Simulation summary

Li4Ag2BiSb in P-4m2, (101) surface / r²SCAN+rVV10 / specific surface energy: 0.6 J/m^2
monoclinic Rb₄FeCrO₈(102̄) surface in P2₁/m, monoclinic / r2SCAN / specific surface energy: 0.3 J/m^2